DFT results

We ran DFT-HSE06 on Zr-site Al paired with Hf-site Ga (AlZr–GaHf) in Hf1 O4 Zr1 (Pc) (polar orthorhombic phase, Hf and Zr in alternate (001) planes, charge -1, spin 1/2, about C1 symmetry, nucleus: Al with 6 O at 1.92 to 2.00 Å, part of the defect, 1.95 Å from the atom with the most spin) (remark: this charge is never the stable one; the isotropic part lacks core polarization) and found that its ²⁷Al principal hyperfine constant A_ii (smallest in magnitude) is -22.4 MHz, its aluminum-27 A-tensor principal value ranked second by magnitude is -25.4 MHz and its aluminum-27 A-tensor principal value with the largest magnitude is -25.7 MHz.
We ran DFT-HSE06 on Al-site Au (AuAl) in wurtzite AlN (charge 0, spin 1, about C1 symmetry, nucleus: Al with 4 N at 1.86 to 1.89 Å, 3.25 Å from the atom with the most spin) (remark: the isotropic part lacks core polarization) and found that its ²⁷Al principal hyperfine constant A_ii (smallest in magnitude) is -7.49 MHz, its aluminum-27 A-tensor principal value ranked second by magnitude is -8.06 MHz and its aluminum-27 A-tensor principal value with the largest magnitude is -8.49 MHz.
We ran DFT-HSE06 on O-site N paired with a missing Al atom (NO–VAl) in theta-Al2O3 (charge 0, spin 1, on the Al site with 4 O at a mean 1.77 Å and the O site with 3 Al at a mean 1.83 Å, about Cs symmetry, nucleus: Al with 6 O at 1.84 to 2.02 Å, 2.64 Å from the atom with the most spin, mean of 2 alike) (remark: the isotropic part lacks core polarization) and found that its ²⁷Al principal hyperfine constant A_ii (smallest in magnitude) is 19.8 MHz, its aluminum-27 A-tensor principal value ranked second by magnitude is 20.0 MHz and its aluminum-27 A-tensor principal value with the largest magnitude is 26.7 MHz.